First-principles data

| compound | space group | case | functional | remark | substitution energy [eV] |
|---|---|---|---|---|---|
| BiTlF6 (bismuth thallium fluoride) | R-3, rhombohedral | Sn-on-Bi substitution, 1 in 4 | DFT-PBEsol | doubtful: it relaxed to a cell whose proportions differ from the given one's by over 8% | -0.07 |
| GaAl2C | P63/mmc | Cd substituting for Al, 1 in 36 | DFT-PBEsol | - | 2.40 |